Simulation summary

When hydrogen at an interstitial site in wurtzite AlN (P6_3mc, hexagonal) (charge 0, spin 1/2, about C3v symmetry, nucleus: Al with 4 N at 1.88 to 1.90 Å, 3.96 Å from the atom with the most spin, mean of 3 alike) is calculated with HSE (remark: this charge is never the stable one; the isotropic part lacks core polarization), the isotropic ²⁷Al hyperfine coupling a is 27.7 MHz and the axial ²⁷Al hyperfine coupling b (A∥ = a + 2b) is 2.71 MHz. When arsenic at the aluminum position in α-Al2O3 (charge -3, spin 1/2, about C1 symmetry, nucleus: Al with 6 O at 1.85 to 2.02 Å, 2.67 Å from the atom with the most spin) is calculated with HSE (remark: this charge is never the stable one; the isotropic part lacks core polarization), the isotropic ²⁷Al hyperfine coupling a is 17.8 MHz and the axial ²⁷Al hyperfine coupling b (A∥ = a + 2b) is 5.01 MHz.